At the HISS level, SrSn4Se5 [Immm] shows an electron effective mass m* of 0.16 m_e.
At the HISS+SOC level, In4P3Sb [Pmm2] shows an electron effective mass m* of 0.08 m_e.
At the r2SCAN level, SnPt2Zr2Si [R3m] shows an electron effective mass m* of 0.97 m_e.
At the PBEsol level, Y2NbVO8 [I-4] (remark: doubtful) shows an electron effective mass m* of 3.00 m_e.
At the SOGGA level, FrBiF6 [R-3] shows an electron effective mass m* of 1.01 m_e.
At the LDA level, TiMgF6 [Fm-3m] (remark: doubtful) shows an electron effective mass m* of 5.03 m_e.
At the vdW-DF-cx level, MgZn3Se2Te2 [P3m1] shows an electron effective mass m* of 0.11 m_e.
At the PBEsol level, ZnSr2PAs [P2_1/m] (remark: doubtful) shows an electron effective mass m* of 0.55 m_e.
At the mBJ level, ScCdAsS [R3m] shows an electron effective mass m* of 0.34 m_e.
At the PBEsol level, Na8Se3O [Pm-3m] shows an electron effective mass m* of 0.24 m_e.
According to GLLB-SC, GaAl2N3 [P-3m1] has an electron effective mass m* of 0.41 m_e.
According to rev-vdW-DF2+U, WLu2O6 [I-42m] has an electron effective mass m* of 2.45 m_e.
According to r2SCAN, CdCu2SiTe2S2 [Fmm2] (remark: doubtful) has an electron effective mass m* of 0.19 m_e.
At the PBEsol level, MgSbSe2Br [C2/m] shows an electron effective mass m* of 0.29 m_e.
At the HSE06 level, Ga2In5As7 [I-4m2] shows an electron effective mass m* of 0.03 m_e.
According to PBEsol, Ag3AsS2Te2 [C2] (remark: doubtful) has an electron effective mass m* of 0.33 m_e.
At the PBEsol level, AuSbO4 [C2/c] (remark: doubtful) shows an electron effective mass m* of 0.86 m_e.
At the SG4 level, Sr3CaSO3 [Pm-3m] shows an electron effective mass m* of 0.47 m_e.
At the mBEEF level, Ca2SrNAs [P4/mmm] shows an electron effective mass m* of 0.24 m_e.
According to r2SCAN, Ba2TlNaBr6 [R3] has an electron effective mass m* of 1.14 m_e.
According to r2SCAN, PbOsVLi [F-43m] (remark: doubtful) has an electron effective mass m* of 0.82 m_e.
At the WC level, InLu3O4F4 [P1] shows an electron effective mass m* of 0.50 m_e.
At the PBEsol level, Ga4C2SSe [I-4] (remark: doubtful: two programs disagree under PBEsol) shows an electron effective mass m* of 0.30 m_e.
According to GAM, NaIrS2 [P-3m1] has an electron effective mass m* of 0.42 m_e.
According to SCAN, YGe2TaO8 [I-4m2] has an electron effective mass m* of 1.63 m_e.
At the PBEsol level, Ag2MgSiS4 [Pmn2_1] shows an electron effective mass m* of 0.22 m_e.
According to PBEsol, Ti2CaSrN4 [P4mm] (remark: doubtful) has an electron effective mass m* of 0.22 m_e.
At the mTASK level, CdMg4O5 [I4/m] shows an electron effective mass m* of 0.37 m_e.
At the r2SCAN level, TaLu2YO7 [Cmcm] (remark: doubtful) shows an electron effective mass m* of 1.19 m_e.
At the rev-vdW-DF2 level, BaIn2O4 [I41/amd] shows an electron effective mass m* of 0.30 m_e.
According to HISS, SnTiCa2O6 [Fm-3m] (remark: doubtful) has an electron effective mass m* of 2.01 m_e.
According to HISS+SOC, Ag2BeGeSe4 [I-4] has an electron effective mass m* of 0.17 m_e.